DFT results

According to r2SCAN, PbGd₂O₂ (I4/mmm, No. 139) has a formation enthalpy of -2.72 eV atom⁻¹.